Calculated properties

With DFT (PBEsol), we obtain for TaTiMo2 [Cmm2] a density of states N(E) averaged over approximately EF ± 0.2 eV of 1.091 states/eV per atom, an average electron speed at the Fermi level of 3.700 10⁵ m/s, a directionally averaged bare plasma frequency of 6.137 eV and a direction-averaged ρλ of 6.680 10⁻¹⁶ Ω m².

With AM05, we obtain for TiIrGe2 [Pmn21] (on the lattice of TiNiGe2) a density of states N(E) averaged over approximately EF ± 0.2 eV of 0.512 states/eV per atom.